DFT results

ordered In₀.₂₅Al₀.₇₅ (No. 12)
functional: HSE06
formation energy: 0.14 eV per atom